Computed values

Formula; Space group; Case; Method; Remark; Distance from the P atom to its nearest neighbour, O (charge +5) [Å]
ZrSiO4; I41/amd; interstitial P; HSE06; the guest may have taken a host atom's site; 1.49